{"compound": "HfTiSi2 (100)", "space_group": "Pmn2_1", "system": "7.4-Å-thick slab", "method": "PET-OMat-S (machine-learned potential)", "γ_surf [J m⁻²]": 1.85}